First-principles data

DFT (PBEsol) gives tetragonal Li4Ti4Pt4Al3Ga (space group I4mm) (remark: doubtful: the cell and its end members may not have kept one structure) an alloy formation enthalpy from the P4/nmm parent compounds LiTiPtGa and LiTiPtAl of 1.148 meV atom⁻¹.